Q: What does r2SCAN+U give for Mg2TaMoO6 (R3) (at 300 K)?
A: The grain-interior phonon thermal conductivity parallel to a at 100 nm grain size is 4.9 W/m·K, the lattice contribution to the thermal conductivity along b within one grain of size 100 nm is 4.9 W/m·K and the lattice thermal conductivity along the c axis within a single 100 nm grain is 5.2 W/m·K.

Q: What does r2SCAN+rVV10 give for ZnInAsSe (R3m, No. 160) (at T = 300 K)?
A: The phonon frequency below which 50% of the heat is carried is 39 cm^-1 and the phonon frequency below which 90% of the heat is carried is 77 cm^-1.

Q: What does r2SCAN give for NaCdAsO₄ (Pnma, No. 62) (remark: without LO-TO splitting)?
A: The top zone-centre optical mode is 873 cm^-1.

Q: What does r2SCAN + SOC give for Ag₂MgSnS₄ (P-42m, No. 111) (remark: The undoped crystal's own electrons and holes change the coefficient by 10 μV/K or more up to 10¹⁹ per cm³ at 900 K, and the second set's often at heavier doping and lower temperature too. Those values hang on the gap, and on giving electrons and holes the same relaxation time. r2SCAN usually makes a gap too narrow. HSE06 gives these bands a gap of 1.58 eV)?
A: The Seebeck tensor component Saa at 600 K without doping is -581 μV K⁻¹, the Seebeck tensor component Saa at 900 K without doping is -395 μV K⁻¹, the Seebeck tensor component Scc at 600 K without doping is -582 μV K⁻¹ and the Seebeck tensor component Scc at 900 K without doping is -441 μV K⁻¹.

Q: What does r2SCAN + SOC give for MgHgSe2 (Pmn21) (remark: The undoped crystal's own electrons and holes change the coefficient by 10 μV/K or more up to 10¹⁸ per cm³ at 900 K, and the second set's often at heavier doping and lower temperature too. Those values hang on the gap, and on giving electrons and holes the same relaxation time. r2SCAN usually makes a gap too narrow. HSE06 gives these bands a gap of 1.28 eV)?
A: The 600 K thermoelectric power (TEP) without doping is -485 μV K⁻¹ and the 900 K thermoelectric power (TEP) without doping is -350 μV K⁻¹.

Q: What does r2SCAN give for tarbuttite (zinc hydroxyphosphate)?
A: The rms displacement of Zn along one axis at 0 K is 4.5 pm and the rms displacement of Zn along one axis at room temperature is 9.6 pm.

Q: What does r2SCAN give for the XPS Ga 2p signal of ordered In₀.₇₅Ga₀.₂₅Sb (P-43m, No. 215) (reference: gallium, in space group 64)?
A: The binding energy EB (E_VBM = 0) is 1116.81 eV, the core-level ΔEb is 0.41 eV, the initial-state core-level shift is 0.02 eV and the final-state contribution to the core-level shift is 0.38 eV.

Q: What does r2SCAN give for Ca₆SeS₅ (C2/m, No. 12) (at T = 600 K)?
A: The phononic part of the thermal conductivity for heat flow along the crystallographic a axis is 5.0 W/m·K, the lattice thermal conductivity along the b axis is 4.9 W/m·K and the lattice part of the thermal conductivity along c is 5.1 W/m·K.

Q: What does r2SCAN + SOC give for electrons in Ag2HgSnTeSe3 (Cm) (remark: The undoped crystal's own electrons and holes change the coefficient by 10 μV/K or more up to 10¹⁸ per cm³ at 300 K, up to 10¹⁹ at 600 K and up to 10¹⁹ at 900 K, and the second set's often at heavier doping and lower temperature too. Those values hang on the gap, and on giving electrons and holes the same relaxation time. r2SCAN can close a real gap. HSE06 gives these bands a gap of 0.23 eV)?
A: The Seebeck coefficient at 900 K and a carrier concentration of 1e+18 cm⁻³ is -50 μV K⁻¹, the Seebeck coefficient at 900 K and a carrier concentration of 1e+19 cm⁻³ is -75 μV K⁻¹ and the Seebeck coefficient at 900 K and a carrier concentration of 1e+20 cm⁻³ is -117 μV K⁻¹.

Task: estimate the r2SCAN + SOC result for hole carriers in YScIn₂O₆ (R3, No. 146).
Answer: Seebeck coefficient at 900 K and a carrier concentration of 1e+18 cm⁻³ 884 μV K⁻¹, Seebeck coefficient at 900 K and a carrier concentration of 1e+19 cm⁻³ 686 μV K⁻¹, Seebeck coefficient at 900 K and a carrier concentration of 1e+20 cm⁻³ 488 μV K⁻¹ and Seebeck coefficient at 900 K and a carrier concentration of 1e+21 cm⁻³ 290 μV K⁻¹

Task: estimate the r2SCAN+U result for ZrVO₄ (C2/m, No. 12) (at T = 600 K).
Answer: lattice thermal conductivity κL 3.1 W/m·K, lattice contribution to thermal conductivity in the isotopically pure limit 3.2 W/m·K, lattice thermal conductivity κL for 100 nm grains 2.7 W/m·K, lattice contribution to the thermal diffusivity 1.1 mm²/s, constant-volume heat capacity 2.89 MJ/(m³ K) and mode-heat-capacity-weighted average anharmonic linewidth as a percentage of frequency 6.3

Task: estimate the r2SCAN result for Mg₃CrN₄ (Pmn2₁, No. 31).
Answer: C44 67.0 GPa, C55 71.6 GPa and C66 54.6 GPa

Task: estimate the r2SCAN+rVV10 result for As₂SeS₂ (P2₁/c, No. 14).
Answer: average frequency weighted by the As partial VDOS 163 cm^-1, average frequency weighted by the Se partial VDOS 136 cm^-1 and average frequency weighted by the S partial VDOS 230 cm^-1

Task: estimate the r2SCAN result for Ga2Si2O7 (P21/c) (at 600 K).
Answer: median mean free path of heat-carrying phonons 33 nm, median phonon group velocity (heat-carrying modes) 3.7 km s⁻¹ and thermal-conductivity-weighted median phonon lifetime 8.2 ps

Task: estimate the r2SCAN result for β-Ge3N4 (P63/m).
Answer: phonon frequency ω of the mode with the highest Raman intensity 113 cm^-1, percentage of the total Raman spectral area in the strongest line 39, absolute Raman efficiency of the dominant peak 75 ×10⁻⁹ per cm per sr, total Raman efficiency S_tot 190 ×10⁻⁹ per cm per sr and average electronic contribution to the dielectric constant 4.77

Q: What does r2SCAN+rVV10 give for Cs2HfS3 (Cmcm)?
A: The average frequency weighted by the Cs partial VDOS is 57 cm^-1, the average frequency weighted by the Hf partial VDOS is 129 cm^-1 and the average frequency weighted by the S partial VDOS is 219 cm^-1.

Q: What does r2SCAN + SOC give for negative charge carriers (e⁻) in BiCuS (P1, No. 1) (remark: The undoped crystal's own electrons and holes change the coefficient by 10 μV/K or more up to 10²⁰ per cm³ at 300 K, up to 10²¹ at 600 K and up to 10²¹ at 900 K, and the second set's often at heavier doping and lower temperature too. Those values, of which some even have their sign reversed, hang on the overlap, and on giving electrons and holes the same relaxation time. r2SCAN can close a real gap. HSE06 gives these bands no gap)?
A: The Seebeck coefficient at 900 K and a carrier concentration of 1e+18 cm⁻³ is -2 μV K⁻¹, the Seebeck coefficient at 900 K and a carrier concentration of 1e+19 cm⁻³ is -2 μV K⁻¹, the Seebeck coefficient at 900 K and a carrier concentration of 1e+20 cm⁻³ is -6 μV K⁻¹ and the Seebeck coefficient at 900 K and a carrier concentration of 1e+21 cm⁻³ is -40 μV K⁻¹.

Q: What does r2SCAN give for YHfF7 (P21)?
A: The highest polar longitudinal optical phonon frequency is 648 cm^-1.

Task: estimate the HSE06 + SOC result for negative charge carriers (e⁻) in Nb₂S₉ (P-1, No. 2).
Answer: Seebeck coefficient at room temperature and a carrier concentration of 1e+18 cm⁻³ -657 μV K⁻¹, Seebeck coefficient at room temperature and a carrier concentration of 1e+19 cm⁻³ -459 μV K⁻¹, Seebeck coefficient at room temperature and a carrier concentration of 1e+20 cm⁻³ -265 μV K⁻¹ and Seebeck coefficient at room temperature and a carrier concentration of 1e+21 cm⁻³ -91 μV K⁻¹

Task: estimate the r2SCAN and PBEsol+U result for dicopper trioxide (Cu₂O₃) (R-3c, No. 167).
Answer: static dielectric constant κ 55

Q: What does r2SCAN+rVV10 give for Tl2SnAs2S6 (P-3) (at 300 K)?
A: The phonon frequency below which 50% of the heat is carried is 49 cm^-1 and the phonon frequency below which 90% of the heat is carried is 271 cm^-1.

Q: What does r2SCAN give for Mg3Nb6O11 (P-3m1) (remark: By 300 K the gap moves by over half of itself, which is too much for a theory of second order)?
A: The fixed-lattice dE_CBM/dT at room temperature is -0.08 meV/K, the zero-point shift ΔE_CBM excluding lattice expansion is -110 meV and the conduction band edge shift at room temperature (fixed lattice) is -117 meV.

Task: estimate the r2SCAN+rVV10 result for ordered GeTe₀.₈Se₀.₂ (I4/mmm, No. 139).
Answer: D(EF) with spin-orbit interaction 0.008 per eV per atom

Q: What does r2SCAN give for Sr₂MgWN₄ (Pmmn, No. 59)?
A: The spontaneous polarization is 0.0 μC/cm².